With r2SCAN, we obtain for the oxygen vacancy (V_O) close to the interface of gallium-terminated GaAs(001) with HfO2 (5.7 Å into the amorphous HfO2 from interface 2, the lower cation-terminated (001) face of GaAs against HfO2, at a site bonded to 3 Hf) (remark: one site in one model; one charge is only metastable; includes a wider rearrangement of the stack; the defect moves or rebonds away from this site; not converged with the cell's size; a lower structure may be missing; the same calculation in HSE06 missed its lab check) a Fermi level position above the GaAs VBM where the stable charge state changes between +2 and +1 of 2.01 eV.

With HSE06, we obtain for a Ga dangling bond (backed by two As and one O) with Ge in place of the Ga near the interface of Al2O3 on Ga-terminated GaAs(001) (0.7 Å from interface 1 into the GaAs, whose upper (001) face is cation-terminated and abuts Al2O3) (remark: one site in one model; one charge is only metastable; this method missed its lab check) a Fermi level position above the GaAs VBM where the stable charge state changes between +2 and +1 of -0.24 eV.